Simulation summary

Ti4MoN5 (space group C2/m), S substituting for N (next to 2 Mo and 4 Ti), 1 in 15; DFT-PBEsol; substitution energy E_sub 2.41 eV